Computed values

compound & case & method & remark & result \\
\hline
AsH3 adsorbed on fluorinated wurtzite ZnO(10-10), with 11.9 F per nm² & coverage 0.75 per nm², intact & HSE06-D3//r2SCAN+rVV10 & not checked against measurements; the surface is metastable, as it has a lower form & binding energy to the surface (negative if bound) -0.57 eV \\
Ru(EtCp)2 adsorbed on bare Si0.5Ge0.5(100), with buckled dimers (p(2×2)) & non-dissociative adsorption, θ = 0.82 nm⁻² & r2SCAN+rVV10 & this method missed its lab check; partly dissociated, with a bond stretched by over 18%; one random arrangement of the alloy & binding energy to the surface (negative if bound) -1.79 eV \\
SiH2I2/Si-terminated NiSi2(111) with an I precoverage of 6.1 nm⁻² & A = 1.15 nm² & optB88-vdW//rev-vdW-DF2 & the same calculation in rev-vdW-DF2 missed its lab check on clean surfaces & ΔE_ads (negative for stable adsorption) -0.67 eV; change in E_ads with respect to the pristine surface (positive = less strongly bound) -0.02 eV \\
SiH2I2 on 1 ML Cl-capped Si(111) (one Cl atop each top Si) & non-dissociative adsorption, θ = 0.87 nm⁻² & ωB97M-V//r2SCAN+rVV10 & not checked against measurements & binding energy to the surface (negative if bound) -0.39 eV \\